Simulation summary

With HSE06, we obtain for the Ti_Zr-La_Zr complex in m-ZrO2 (charge -2, spin 1/2, about C1 symmetry, nucleus: O with 3 Zr at 2.14 to 2.25 Å and 1 Ti at 2.17 Å, 2.17 Å from the atom with the most spin) a ¹⁷O Fermi contact term of 2.38 MHz, an axial component of the ¹⁷O hyperfine tensor, (A∥ − A_iso)/2 of -2.25 MHz, a nuclear quadrupole coupling constant of ¹⁷O of -0.53 MHz, an EFG asymmetry parameter η of 0.74, a site spin magnetisation (Voronoi-cell integration) of 0.019 electrons and a l = 1 component of the spin population in the atom's PAW sphere of 0.003 electrons.
Calculations on the S_O-N_O complex in α-quartz SiO2 [P3221, No. 154] (charge 0, spin 1/2, about C1 symmetry, nucleus: O with 2 Si at 1.61 to 1.62 Å, 2.62 Å from the atom with the most spin) with HSE06 yield a ¹⁷O Fermi contact term of -3.19 MHz, an axial component of the ¹⁷O hyperfine tensor, (A∥ − A_iso)/2 of -6.95 MHz, a nuclear quadrupole coupling constant of ¹⁷O of -5.02 MHz, an EFG asymmetry parameter η of 0.40, a site spin magnetisation (Voronoi-cell integration) of 0.036 electrons and a spin-up minus spin-down s occupation in the atom's PAW sphere of 0.001 electrons.